Calculated properties

With GGA-PBEsol, we obtain for LaYO3 (lanthanum yttriate) [P-3m1, No. 164] ((2,2) superlattice) an average volume per atom of 15 Å3/atom.
Calculations on CdSeO4 (cadmium selenate) [Cmcm, No. 63] with DFT-LDA (remark: doubtful: it includes the strain energy of another functional's geometry) yield an enthalpy of formation of -1.1 eV/atom. As measured, CdSeO4 (phase not stated) has a formation enthalpy of -151.3 kcal/mol (298 K).
Calculations on FeB-type titanium monosilicide [Pnma, No. 62] with GGA-PBEsol (remark: doubtful: the average over energy may be far from the value at the Fermi level itself, and can even change the other way) yield a near-Fermi-level density of states (DOS, window half-width ≈ 0.4 eV) of 0.402 states/eV per atom.
With MACE-MPA-0 (machine-learned potential), we obtain for Zn2NiPt [Pmmm, No. 47] an average volume per atom of 13 Å3/atom.